orthorhombic LiCuO (space group Cmcm, #63); GGA-PBEsol; total energy with respect to the Cmme structure: -40.37 meV per atom